At the HSE06 on r2SCAN geometries level, an O atom (neighbours Ga at 1.80 Å (which has 4 O), Zn at 1.98 Å (4 O), In at 2.06 Å (3 O); 1.76 Å from the defect) at an O vacancy (charge +1; the missing O was bonded to 3 In and 1 Ga; nearest metals Ga at 2.2 Å, In at 2.3 Å, In at 2.4 Å, In at 2.8 Å and In at 3.0 Å) in a-InGaZnO4 (low density, 5.53 g/cc) (remark: not checked against measurements; a learned potential made the glass; this form is never the stable one in HSE06) shows a ¹⁷O Fermi contact term of -34.4 MHz, a smallest-magnitude principal component of the oxygen-17 hyperfine interaction of -21.7 MHz, a ¹⁷O hyperfine tensor eigenvalue of second-largest magnitude of -22.1 MHz and a ¹⁷O hyperfine coupling Azz (largest-magnitude principal value) of -59.5 MHz.